1. a-Al2O3 slab with 7.2 surface OH per nm², reaction O-H* + Ti(NMe2)4 → O-Ti(NMe2)3* + HNMe2 (Ti(NMe2)4 = tetrakis(dimethylamido)titanium), in-plane cell area 1.11 nm², pressure of the gas 10 Pa: transition-state theory on optB88-vdW//r²SCAN+rVV10 (remark: r2SCAN+rVV10 missed its lab check on sticking probabilities; one patch of a glass that a learned potential made; other bonds change too; the slab has a lower form) Arrhenius activation energy referenced to the adsorbed state at 250 °C 0.27 eV, base-10 logarithm of the unimolecular rate constant from the adsorbed state in s⁻¹ at 250 °C 8.8, log k_b (base 10, backward reaction, s⁻¹) at 250 °C 11.4, log10 of the reaction probability at 250 °C 0.0
2. dried amorphous SiO2, with strained, exposed Si and 1.4 free OH per nm², reaction MoCl5 → MoCl4* + Cl* at a full inhibitor layer of butanethiol (bound by BuSH → C4H9S* + H*; 0.7 per nm²), 1.45 nm² cell, gas at 10 Pa: transition-state theory on optB88-vdW//r²SCAN+rVV10 (remark: not checked against measurements; one patch of a glass that a learned potential made; the slab has a lower form; with estimated vibrations) Arrhenius activation energy referenced to the adsorbed state at 400 °C 0.98 eV, base-10 logarithm of the unimolecular rate constant from the adsorbed state in s⁻¹ at 400 °C 5.8, log k_b (base 10, backward reaction, s⁻¹) at 400 °C 3.1, log10 of the site-normalised forward rate (s⁻¹) at 400 °C, reverse step neglected -1.8
3. chlorinated monoclinic HfO2(-111), with 2.3 terminal Cl and 6.9 bridging Cl per nm², reaction Cl* + MoOCl4 → MoOCl5* (bound by one of its O in the place of that Cl), 1.31 nm² cell, gas at 10 Pa: transition-state theory on rev-vdW-DF2//r²SCAN+rVV10 (remark: this method missed its lab check on sticking probabilities; includes the strain of a crowded layer) Arrhenius activation energy referenced to the adsorbed state at 250 °C 0.88 eV, base-10 logarithm of the unimolecular rate constant from the adsorbed state in s⁻¹ at 250 °C 2.9, log k_b (base 10, backward reaction, s⁻¹) at 250 °C 8.5, log10 of the site-normalised forward rate (s⁻¹) at 250 °C, reverse step neglected -5.8
4. bare (100) face of TiN, reaction HfCp(NMe2)3 → Hf(C5H5)(NMe2)2* + NMe2* (HfCp(NMe2)3 = (cyclopentadienyl)tris(dimethylamido)hafnium), in-plane cell area 1.16 nm², pressure of the gas 10 Pa: transition-state theory on optB88-vdW//r²SCAN+rVV10 (remark: r2SCAN+rVV10 missed its lab check on sticking probabilities; a higher saddle may lie on the way; crowded by its periodic images) Arrhenius activation energy referenced to the adsorbed state at 250 °C 0.88 eV, base-10 logarithm of the unimolecular rate constant from the adsorbed state in s⁻¹ at 250 °C 4.2, log k_b (base 10, backward reaction, s⁻¹) at 250 °C 2.8, log10 of the site-normalised forward rate (s⁻¹) at 250 °C, reverse step neglected 2.7
5. OH-functionalized 4H-SiC(0001) with one group on each top-layer Si atom, reaction O-H* + SiMe3(NMe2) → O-SiMe3* + HNMe2 (SiMe3(NMe2) = (dimethylamino)trimethylsilane), in-plane cell area 0.98 nm², pressure of the gas 10 Pa: transition-state theory on optB88-vdW//r²SCAN+rVV10 (remark: r2SCAN+rVV10 missed its lab check on sticking probabilities; a higher saddle may lie on the way; on the hexagonally stacked one of this polytype's two terraces) Arrhenius activation energy referenced to the adsorbed state at 250 °C 1.72 eV, base-10 logarithm of the unimolecular rate constant from the adsorbed state in s⁻¹ at 250 °C -8.0, log k_b (base 10, backward reaction, s⁻¹) at 250 °C -8.5, log10 of the reaction probability at 250 °C -19.4
6. Ru(0001) (clean surface), reaction Ru(dmbd)(CO)3 → Ru(dmbd)(CO)2* + CO* (Ru(dmbd)(CO)3 = tricarbonyl(2,3-dimethylbutadiene)ruthenium) at a full inhibitor layer of ethanol (bound by EtOH → C2H5O* + ½ H2; 5.7 per nm²), in-plane cell area 1.57 nm², pressure of the gas 10 Pa: transition-state theory on rev-vdW-DF2//r²SCAN+rVV10 (remark: not checked against measurements; from a constrained structure, not a true saddle; the inhibitors move aside, over an unknown barrier; the top may be a constrained point on the way into the layer; with estimated vibrations) Arrhenius activation energy referenced to the adsorbed state at 250 °C 1.46 eV, base-10 logarithm of the unimolecular rate constant from the adsorbed state in s⁻¹ at 250 °C -2.0, log k_b (base 10, backward reaction, s⁻¹) at 250 °C -3.6, log10 of the reaction probability at 250 °C -17.9
7. W(110) (clean surface), reaction Hf(OtBu)4 → C16H35HfO4* + H* (by C-H scission; Hf(OtBu)4 = tetrakis(tert-butoxo)hafnium) at a full inhibitor layer of acetylacetone (enol) (bound by Hacac → C5H7O2* + ½ H2; 2.7 per nm²), less one molecule per cell,, in-plane cell area 1.48 nm², pressure of the gas 10 Pa: transition-state theory on optB88-vdW//r²SCAN+rVV10 (remark: not checked against measurements; its electronic state is in doubt; with estimated vibrations) Arrhenius activation energy referenced to the adsorbed state at 250 °C 0.47 eV, base-10 logarithm of the unimolecular rate constant from the adsorbed state in s⁻¹ at 250 °C 5.2
8. amorphous Si2N2O (1.7 NH2/nm², 3.4 OH/nm², 3.4 NH/nm²), reaction Ge2H6 → Ge2H5* + H* (with the H going to the surface's N or O, opening one of the surface's Si-N bonds), in-plane cell area 1.18 nm², pressure of the gas 10 Pa: transition-state theory on ωB97M-V//r²SCAN+rVV10 (remark: r2SCAN+rVV10 missed its lab check on sticking probabilities; an unconfirmed saddle; its edge-sharing tetrahedra may be unusually reactive; one patch of a glass that a learned potential made; the saddle may be that of another motion; the slab has a lower form; with estimated vibrations) Arrhenius activation energy referenced to the adsorbed state at 250 °C 1.69 eV, base-10 logarithm of the unimolecular rate constant from the adsorbed state in s⁻¹ at 250 °C -5.1, log k_b (base 10, backward reaction, s⁻¹) at 250 °C 1.8, log10 of the site-normalised forward rate (s⁻¹) at 250 °C, reverse step neglected -12.5
9. amorphous Si3N4 surface with 4.3 NH2 nm⁻² and 4.3 NH nm⁻², reaction APTES → C9H22NO3Si* + H* (by N-H scission, opening one of the surface's Si-N bonds; APTES = (3-aminopropyl)triethoxysilane), in-plane cell area 1.16 nm², pressure of the gas 10 Pa: transition-state theory on r²SCAN+rVV10 (remark: this method missed its lab check on sticking probabilities; crowded by its periodic images; its edge-sharing tetrahedra may be unusually reactive; one patch of a glass that a learned potential made; the slab has a lower form) Arrhenius activation energy referenced to the adsorbed state at 250 °C 1.28 eV, log10 of the frequency factor for reaction of the adsorbed molecule in s⁻¹ at 250 °C 13.9, base-10 logarithm of the unimolecular rate constant from the adsorbed state in s⁻¹ at 250 °C 1.6, log k_b (base 10, backward reaction, s⁻¹) at 250 °C 2.0, log10 of the site-normalised forward rate (s⁻¹) at 250 °C, reverse step neglected -2.9
10. Cu(111) (clean surface), reaction RuO4 → RuO4* (between the inhibitors) at a full inhibitor layer of benzenethiol (bound by PhSH → C6H5S* + ½ H2; 5.4 per nm²), less one molecule per cell,, in-plane cell area 1.48 nm², pressure of the gas 10 Pa: transition-state theory on rev-vdW-DF2//r²SCAN+rVV10 (remark: not checked against measurements; from a constrained structure, not a true saddle; the adsorbed precursor is ionized, so this holds only at about one per cell; the inhibitors move aside, over an unknown barrier; the top may be a constrained point on the way into the layer; with estimated vibrations) Arrhenius activation energy referenced to the adsorbed state at 250 °C 0.98 eV, base-10 logarithm of the unimolecular rate constant from the adsorbed state in s⁻¹ at 250 °C 2.6
11. Mo(110) (clean surface), reaction aniline → NHPh* + H* (by N-H scission), in-plane cell area 1.12 nm², pressure of the gas 10 Pa: transition-state theory on rev-vdW-DF2//r²SCAN+rVV10 (remark: this method missed its lab check on sticking probabilities) Arrhenius activation energy referenced to the adsorbed state at 250 °C 0.73 eV, base-10 logarithm of the unimolecular rate constant from the adsorbed state in s⁻¹ at 250 °C 6.4, log k_b (base 10, backward reaction, s⁻¹) at 250 °C 3.1, log10 of the reaction probability at 250 °C 0.0
12. amorphous TiO2 with 4.1 OH per nm², reaction [C2H5O]* + Ru(tmm)(CO)3 → [C2H5O]Ru(tmm)(CO)2* + CO (Ru(tmm)(CO)3 = tricarbonyl(trimethylenemethane)ruthenium) at a full inhibitor layer of ethanol (bound by EtOH + OH* → C2H5O* + H2O; 4.1 per nm²), less one molecule per cell,, 1.46 nm² cell, gas at 10 Pa: transition-state theory on HSE06-D3(BJ)//r²SCAN+rVV10 (remark: not checked against measurements; an unconfirmed saddle; one patch of a glass that a learned potential made; with estimated vibrations) Arrhenius activation energy referenced to the adsorbed state at 250 °C 1.70 eV, base-10 logarithm of the unimolecular rate constant from the adsorbed state in s⁻¹ at 250 °C -3.9, log k_b (base 10, backward reaction, s⁻¹) at 250 °C 5.7, log10 of the reaction probability at 250 °C -15.3
13. hydroxylated monoclinic ZrO2(-111), with 4.5 bridging OH per nm², reaction C4H12NSi* + H2 → C4H13NSi + H* at a full inhibitor layer of bis(dimethylamino)dimethylsilane (bound by SiMe2(NMe2)2 + H* → SiC4H12N* + C2H7N; 2.3 per nm²), 1.33 nm² cell, gas at 10 Pa: transition-state theory on rev-vdW-DF2//r²SCAN+rVV10 (remark: r2SCAN+rVV10 missed its lab check on layers' densities and losses; a higher saddle may lie on the way) Arrhenius activation energy referenced to the adsorbed state at 250 °C 1.80 eV, base-10 logarithm of the unimolecular rate constant from the adsorbed state in s⁻¹ at 250 °C -5.8, log10 of the reaction probability at 250 °C -20.5
14. Si0.5Ge0.5(100)-(2×1), with one Cl on each dimer atom, reaction Cl* + SiHCl3 → H* + SiCl4, 1.22 nm² cell, gas at 10 Pa: transition-state theory on rev-vdW-DF2//r²SCAN+rVV10 (remark: this method missed its lab check on sticking probabilities; one random arrangement of the alloy) Arrhenius activation energy referenced to the adsorbed state at 250 °C 1.62 eV, base-10 logarithm of the unimolecular rate constant from the adsorbed state in s⁻¹ at 250 °C -4.0, log k_b (base 10, backward reaction, s⁻¹) at 250 °C -5.6, log10 of the reaction probability at 250 °C -18.6
15. Cu2O(100) with bridging OH at an areal density of 5.6/nm², standing in for copper's native oxide, reaction [C2H5O]* + HfCl4 → Cl* + [C2H5O]HfCl3 at a full inhibitor layer of ethanol (bound by EtOH + OH* → C2H5O* + H2O; 5.6 per nm²), in-plane cell area 1.43 nm², pressure of the gas 10 Pa: transition-state theory on rev-vdW-DF2//r²SCAN+rVV10 (remark: not checked against measurements; a higher saddle may lie on the way; an unconfirmed saddle; with estimated vibrations) Arrhenius activation energy referenced to the adsorbed state at 250 °C 0.97 eV, base-10 logarithm of the unimolecular rate constant from the adsorbed state in s⁻¹ at 250 °C 3.2, log10 of the reaction probability at 250 °C -11.5